{"formula": "Si in bcc W (at the Σ3 (110) twist GB)", "case": "substituting for W, 1.17 solute atoms per nm²", "xc": "r2SCAN + Landauer transport", "remark": "this method missed its lab check on pure metals' clean boundaries; the functionals differ widely on the added resistance; may not be converged", "specific resistance added to the clean boundary's [fΩ m²]": 0.1, "specific resistance [fΩ m²]": 1.61, "mean electron reflection probability [%]": 56.4, "Landauer conductance per area [×10¹⁵ S/m²]": 0.3502}
{"formula": "reaction Ir(cod)(Cp)* → Ir(cyclo[CCHCHCHCH])(cod)* + H* on Ir(211) precovered with 7.7 NH per nm²", "case": "1.82 nm² cell, cod: 1,5-cyclooctadiene", "xc": "optB88-vdW//rev-vdW-DF2", "remark": "the same calculation in rev-vdW-DF2 missed its lab check on clean surfaces' barriers; an adsorbate's ring lies on the surface, and has nearly left its metal", "activation barrier from the adsorbed reactant [eV]": 0.75}
{"formula": "bare monoclinic HfO2(001)", "case": "O atom (in C5HF6O2; bonded to C, and to 2 Hf of the surface) of reacted hexafluoroacetylacetone (enol) (split into C5HF6O2 (on Hf and O) and H (on O)), coverage 0.95 per nm²", "xc": "r2SCAN ΔSCF on r2SCAN+rVV10 geometries", "remark": "its lab check passed, but had no case like this; the surface is metastable, as it has a lower form; other products may be lower", "core-level O 1s binding energy (from the vacuum level of the adsorbate-free surface, calibrated to one measured line) [eV]": 537.28, "core-level O 1s binding-energy shift (relative to the substrate's own line) [eV]": 1.23, "initial-state part of the O 1s shift (relative to the substrate's own line) [eV]": 0.62, "final-state (screening) part of the O 1s shift (relative to the substrate's own line) [eV]": 0.61}
{"formula": "aqueous Ge-O scission with H3PO4 as the etching species (Ge(OGeH3)(OH)2-OGeH3 cluster for GeO2)", "case": "3 further explicit waters, etchant at 1 mol/L, associative path", "xc": "LC-ωPBE-D3(BJ)/SMD//B3LYP-D4", "remark": "this method missed its lab check; in ωB97M-V/SMD it lies below a neighboring minimum, so is no barrier from that side", "Gibbs energy of the first transition state relative to the separated reactants (Ge-O forms and H transfer, 25 °C) [kJ/mol]": 23.4}
{"formula": "BAs (F-43m) with Zn on 1.56% of the B sites (5.7×10²⁰ cm⁻³)", "case": "periodic array of neutral dopants, at the undoped r2SCAN lattice, no spin-orbit coupling", "xc": "TASK on r2SCAN geometries", "remark": "the same calculation in HSE06 missed its lab check", "optical effective mass (undoped host with as many holes in rigid bands) [m_e]": 0.292, "unscreened plasma energy (undoped host with as many holes in rigid bands) [eV]": 1.64}
{"formula": "amorphous In-Ga-Zn oxide (In:Ga:Zn = 2:3:1)", "case": "In atom (bonded to 6 O; 3.92 Å from the defect) at interstitial H (charge +1; as a hydroxyl; nearest metals Ga at 2.4 Å, Ga at 2.6 Å, In at 2.7 Å, Ga at 2.8 Å and Ga at 3.0 Å)", "xc": "HSE06 on r2SCAN geometries", "remark": "such values missed their lab check, which had only other elements; a learned potential made the glass", "quadrupole coupling C_Q of ¹¹⁵In [MHz]": -199}
{"formula": "OsAl", "sg": "Pm-3m, No. 221", "case": "Cd diffusing by the vacancy mechanism, on Al's site, paired with a vacancy of Al", "xc": "r2SCAN", "remark": "in the lowest pair an atom of Os has filled the Al vacancy and left its own site empty", "Bader charge of Cd (in the lowest state) [e]": 0.23, "magnetic moment of Cd (in the lowest state) [μB]": 0, "relaxation volume (in the lowest state) [Å³]": 4.3, "shortest Cd-Os distance (in the lowest state) [Å]": 2.64, "shortest Cd-Al distance (in the lowest state) [Å]": 2.86}
{"formula": "wurtzite AlN alloyed with Be and Si at 8.33% and 8.33% of the cation sites, respectively", "case": "stress-free, one quasi-random Al40Be4Si4N48 cell, lowest unconstrained path found for polarization reversal in 48 formula units", "xc": "HSE06 on r2SCAN+rVV10 geometries", "remark": "not checked against measurements", "switching barrier [meV per formula unit]": 75.1}
{"formula": "rhombohedral dibismuth triselenide", "case": "Mg-on-Bi substitution", "xc": "DD-RSH-CAM", "remark": "this method missed its lab check", "highest stable charge [e]": 0.00, "lowest stable charge [e]": -1}
{"formula": "Ru diffusion along the coincidence interface of Cu(111) with two sheets of graphene", "case": "matched at 12:13 surface cells, rotated by 16.1°, graphene strained by -1.5% and -1.5%", "xc": "RPBE+D4", "remark": "the same calculation in r2SCAN missed its lab check; an idealized interface; its electronic state is unsure; its dispersion energy is unsure", "activation energy in the easiest direction minus the bulk's [eV]": -0.61, "activation energy in the easiest direction minus the bulk's, plus the segregation energy [eV]": -0.49}
{"formula": "rhombohedral BaTiO3", "sg": "R3m", "case": "Sc on Ba's site", "xc": "HSE06", "remark": "this method missed its lab check on levels", "zero phonon line (hole capture at charge 0) [eV]": 3.56, "relaxation energy (hole capture at charge 0) [eV]": 1.00, "mean phonon energy (hole capture at charge 0) [meV]": 74, "lower bound on the Huang Rhys factor (hole capture at charge 0)": 13.4, "classical barrier to nonradiative capture (hole capture at charge 0) [eV]": 1.65, "emission peak if radiative (hole capture at charge 0) [eV]": 2.56}
{"formula": "α-cristobalite SiO2(101) with 4.9 Q³ silanols/nm²", "case": "Sn atom (in C6H18SbSi2Sn; bonded to Sb, and to O of the surface) of the adsorbed product of the step O-SnCl* + Sb(SiMe3)3 → O-Sn(Sb(SiMe3)2)* + SiMe3Cl (earlier: SnCl2 binds at O-H and loses Cl as HCl), coverage 0.61 per nm²", "xc": "PBEsol ΔSCF on r2SCAN+rVV10 geometries", "remark": "not checked against measurements; the product may have lower forms; less sure, as electrons probably drifted into a level that the hole pulls down", "core-level Sn 3d5/2 binding-energy shift (relative to Sn bonded to 2 Cl in gaseous SnCl2) [eV]": -2.55}
{"formula": "reaction H2* + I* → HI* + H* on Sc/Si-terminated ScSi(010) (axes c < a < b)", "xc": "harmonic transition-state theory on r2SCAN+rVV10//rev-vdW-DF2", "remark": "the same calculation in rev-vdW-DF2 missed its lab check on barriers", "log10 of the forward rate constant in s⁻¹ (200 °C, per site at unit coverages)": -9.5, "log10 of the forward rate constant in s⁻¹ (300 °C, per site at unit coverages)": -5.9, "log10 of the forward rate constant in s⁻¹ (400 °C, per site at unit coverages)": -3.4, "log10 of the backward rate constant in s⁻¹ (300 °C, per site at unit coverages)": 12.2}
{"formula": "zinc-blende ZnS", "sg": "F-43m, No. 216", "case": "In in an interstitial position, in the lowest form on its migration path", "xc": "PBEsol", "remark": "a rival form or path lies close; not checked against measurements", "lowest principal value of the elastic dipole (positive if it expands the crystal) (charge +1, Fermi level at the valence band top) [eV]": 11.2, "middle principal value of the elastic dipole (positive if it expands the crystal) (charge +1, Fermi level at the valence band top) [eV]": 18.1, "highest principal value of the elastic dipole (positive if it expands the crystal) (charge +1, Fermi level at the valence band top) [eV]": 18.1}
{"formula": "alpha-germanium", "case": "substitutional Co, neutral, 1 unpaired electron, 1e20 defects/cm³, 300 K, relaxation-time approximation", "xc": "r2SCAN + T-matrix and Boltzmann transport", "remark": "this method missed its lab check; leaves out scattering by the defect's spin or reorientation", "phonon frequency (below which 50% of the heat is carried) [THz]": 1.1, "phonon mean free path (below which 50% of the heat is carried) [nm]": 380}
{"formula": "polar Pca2₁ phase of ZrO2 with 3.12 cat.% Ba and 3.12 cat.% W", "case": "stress-free, one quasi-random Zr30BaWO64 cell, single domain, axis 1 the long one and 3 along the polarization as counted from fluorite", "xc": "HSE06", "remark": "not checked against measurements", "elastic constant C11 [GPa]": 217, "elastic constant C22 [GPa]": 352, "elastic constant C33 [GPa]": 344, "elastic constant C23 [GPa]": 121, "elastic constant C13 [GPa]": 52, "elastic constant C12 [GPa]": 89}
{"formula": "gas-phase conversion of SiBr3F to SiBr2F2 via protonolysis by HF with release of HBr", "xc": "ωB97X-D3(BJ)", "Si-Br distance (reacting bond in the first reactant) [Å]": 2.17, "Si-Br Mayer bond order (reacting bond in the first reactant)": 1.26, "Hirshfeld charge on the Si in the first reactant [e]": 0.35, "H-F distance (reacting bond in the second reactant) [Å]": 0.93, "H-F Mayer bond order (reacting bond in the second reactant)": 0.97}
{"formula": "alpha-PbO2-type polymorph of TiO2 with 2 aluminum and 1 molybdenum co-substituted for titanium in every 16 formula units", "case": "lowest arrangement found, stress-free, space group P1", "xc": "r2SCAN+rVV10", "remark": "not checked against measurements; the α-PbO2-type cell's phonons weren't tested", "mean bond length of Ti [Å]": 1.935, "effective coordination number of Ti": 5.4, "mean bond length of Mo [Å]": 1.869, "effective coordination number of Mo": 5.1, "mean bond length of Al [Å]": 1.909, "effective coordination number of Al": 5.9}
{"formula": "substitutional Cu on the Ni site at the Σ7(321)[-111] symmetric tilt grain boundary in CsCl-type NiAl", "case": "3.26 solute atoms per nm²", "xc": "PBEsol + Landauer transport", "remark": "the same calculation in r2SCAN missed its lab check on pure metals' clean boundaries; may not be converged", "specific resistance added to the clean boundary's [fΩ m²]": 0.004, "specific resistance [fΩ m²]": 0.713, "mean electron reflection probability [%]": 42.8, "Landauer conductance per area [×10¹⁵ S/m²]": 0.6003}
{"formula": "low-density amorphous InGaZnO4 (5.53 g/cm³)", "case": "O atom (bonded to 2 In and 1 Ga; 3.53 Å from the defect) at an O vacancy holding one H (charge -1; as H on metal; the missing O was bonded to 3 In and 1 Zn; nearest metals Zn at 2.1 Å, In at 2.3 Å, In at 2.5 Å, In at 2.5 Å and In at 2.8 Å)", "xc": "r2SCAN", "remark": "not checked against measurements; a learned potential made the glass; it may ionize in a larger cell; metals trap two of the electrons, and in HSE06 such forms are almost never as stable as charge +1; without the cell's charged background, about 0.2 eV higher per unit of positive charge; with the core hole its sign may differ", "initial-state O 1s binding-energy shift (relative to its element's mean in the defect-free film) [eV]": -0.16, "initial-state O 1s binding-energy shift (relative to the same atom without the defect) [eV]": -0.13}
{"formula": "the gas-phase dissociation Zr(OMe)4(NCMe) → Zr(OMe)3(NCMe) + OCH3", "case": "NCMe: acetonitrile", "xc": "B2GP-PLYP-D3(BJ)//ωB97X-D3(BJ)", "remark": "not checked against measurements", "bond dissociation energy at 0 K [eV]": 4.25}
{"formula": "aqueous [Co(C6H18N4)(H2O)2]²⁺", "case": "octahedral, quartet, ligand bound by 4 amine N; ligand, in any protonation state: triethylenetetramine", "xc": "ωB97M-V/SMD//B3LYP-D4 with 12 explicit outer waters", "total intrinsic atomic orbital charge on the outer waters [e]": 0.27}
{"formula": "solid Ce2(dme)3(hfac)6", "case": "molecular crystal, space group P21/c, 2 formula units per primitive cell, an ordered model of a disordered crystal", "xc": "PBE0-D4//rev-vdW-DF2", "remark": "the same calculation in rev-vdW-DF2 missed its lab check on differences between like compounds", "static sublimation energy (no vibrations) [kJ/mol]": 198.3, "sublimation enthalpy at 298 K (estimated as the static energy minus 2RT) [kJ/mol]": 193.3, "D4 dispersion part of the static sublimation energy [kJ/mol]": 215.6}
{"formula": "Zr diffusing along the (10-11)[1-210] STGB of hcp Ru", "xc": "r2SCAN", "remark": "this method missed its lab check", "migration barrier of the pair of substitutional Zr and a vacancy on Ru sites (along [1-210]) [eV]": 2.14, "migration barrier of the pair of substitutional Zr and a vacancy on Ru sites (along [10-1-2]) [eV]": 3.02}
{"formula": "clean Cu(111)", "case": "C atom (in C2H5; bonded to 3 H and C; one of 2 alike) of the adsorbed product of the step ZnEt* → Zn* + Et* (earlier: ZnEt2 dissociates at its bond to Et), coverage 1.14 per nm²", "xc": "r2SCAN ΔSCF on r2SCAN+rVV10 geometries", "remark": "not checked against measurements; the product may have lower forms", "core-level C 1s binding-energy shift (relative to C bonded to 3 H and C in gaseous ZnEt2, after adding the adsorbate-free surface's work function) [eV]": -1.12, "initial-state part of the C 1s shift (relative to C bonded to 3 H and C in gaseous ZnEt2, after adding the adsorbate-free surface's work function) [eV]": 1.26, "final-state (screening) part of the C 1s shift (relative to C bonded to 3 H and C in gaseous ZnEt2, after adding the adsorbate-free surface's work function) [eV]": -2.38}
{"formula": "monoclinic (P21/c) Hf0.5Zr0.5O2 with Sn on 6.25% of the cation sites", "case": "clamped to the polar phase's (111) plane at -2% biaxial strain, in its own lowest orientation, one quasi-random Hf15Zr15Sn2O64 cell", "xc": "r2SCAN", "remark": "not checked against measurements; the monoclinic phase is strongly distorted", "mean static permittivity (at fixed strain)": 21.0, "static permittivity normal to the film (at fixed strain, with its long axis at about 55° to the film's normal, its twofold axis at about 55° to the film's normal and the normal within its acute angle)": 20.1, "mean optical permittivity": 4.66, "lowest principal static permittivity (at fixed strain)": 15.3, "middle principal static permittivity (at fixed strain)": 20.8, "highest principal static permittivity (at fixed strain)": 26.9}
{"formula": "amorphous oxide with a metal composition of In:Ga:Zn = 5:1:6", "case": "O atom (neighbours In at 2.09 Å (which has 6 O), In at 2.10 Å (6 O), In at 2.23 Å (6 O)), defect-free, quenched sample 6, 1 eV broadening, energy scale calibrated to ZnO's measured peak", "xc": "r2SCAN with a full core hole", "remark": "not checked against measurements; a learned potential made the glass", "peak cross-section of the O K-edge absorption (1st of 4 peaks) [Mb]": 1.01, "peak cross-section of the O K-edge absorption (2nd of 4 peaks) [Mb]": 0.68, "peak cross-section of the O K-edge absorption (3rd of 4 peaks) [Mb]": 0.83, "peak cross-section of the O K-edge absorption (4th of 4 peaks) [Mb]": 0.44}
{"formula": "gas-phase conversion of WO(OH)2F2 to WO(OH)3F via protonolysis by H2O with release of HF", "xc": "PW6B95-D3(BJ)//ωB97X-D3(BJ)", "remark": "the same calculation in ωB97M-V missed its lab check on transition metals' reaction enthalpies", "reaction enthalpy at 298 K [kJ/mol]": 27.7}
{"formula": "a-InZnO (In:Zn = 5:1)", "case": "O atom (bonded to 3 In and 1 Zn; 2.95 Å from the defect) at interstitial H (charge -1; as a hydroxyl; nearest metals Zn at 2.2 Å, In at 2.3 Å, In at 2.6 Å, In at 2.8 Å and In at 3.4 Å)", "xc": "r2SCAN", "remark": "such values missed their lab check; a learned potential made the glass; it may ionize in a larger cell; metals trap two of the electrons, and in HSE06 such forms are almost never as stable as charge +1", "quadrupole coupling C_Q of ¹⁷O [MHz]": -2.32, "field-gradient asymmetry η": 0.63}
{"formula": "monoclinic ZrO2", "sg": "P21/c", "case": "Cl on O's site next to a vacancy of O, charge +2, spin 1/2, on the O site with 3 Zr at a mean 2.09 Å and the O site with 3 Zr at a mean 2.09 Å, about C1 symmetry, nucleus: Zr with 6 O at 2.03 to 2.29 Å and 1 Cl at 2.55 Å, 6.07 Å from the atom with the most spin", "xc": "r2SCAN on HSE06 geometries", "remark": "hardly checked against measurements for such a metal; much of the isotropic part may be the PAW potential's error; the isotropic part is numerically unsure by about 3 MHz; the orbital term is left out, and may be large; the isotropic part lacks core polarization; in a test radical the isotropic part was over 25% off the all-electron value", "isotropic ⁹¹Zr hyperfine coupling a [MHz]": -11.1}
{"formula": "W substituting for Si at the Σ9 (221)[1-10] symmetric tilt grain boundary in fluorite CoSi2", "case": "one solute atom per 1.27 nm²", "xc": "r2SCAN", "remark": "not checked against measurements", "Rice-Wang change in the work of separation per solute atom (negative if embrittling) (solute at its most stable site on either fracture surface) [eV]": 0.49, "change in the work of separation per area (solute at its most stable site on either fracture surface) [J/m²]": 0.06, "free-surface segregation energy from a substitutional site in bulk CoSi2 (negative if bound) (solute at its most stable site on either fracture surface) [eV]": -0.37}
{"formula": "bare θ-TaN(0001), ending in Ta", "case": "surface Ta atom (bonded to H and 3 N, and to N and C of the adsorbate; level with the adsorbate-free surface's top heavy atom; one of 2 alike) beside reacted SiMe2(NMe2)2 (split into C4H12NSi (on Ta) and C2H6N (on Ta)), coverage 1.12 per nm²", "xc": "r2SCAN on r2SCAN+rVV10 geometries", "remark": "the surface is metastable, as it has a lower form; other products may be lower", "Bader charge of Ta (ground state) [e]": 0.97, "Bader charge of Ta (with the core hole, counting its charge) [e]": 0.38}